Computed values

Within r2SCAN, a Ga atom (with a share of the trapped electrons; neighbours O at 1.84, 1.84 and 2.00 Å; nearest metal Ga at 2.42 Å; 3.32 Å from the defect) at interstitial H (charge -1; as a hydroxyl; nearest metals Zn at 2.5 Å, Ga at 2.7 Å, In at 2.9 Å, Ga at 3.3 Å and Ga at 3.6 Å) in a-InGaZnO4 at a low density of 5.24 g/cm³ (remark: such values missed their lab check; a learned potential made the glass; metals trap two of the electrons, and in HSE06 such forms are almost never as stable as charge +1; includes a lasting rearrangement of the glass) is found to have a C_Q(⁷¹Ga) of 25.8 MHz and an asymmetry parameter η of the electric field gradient tensor of 0.33.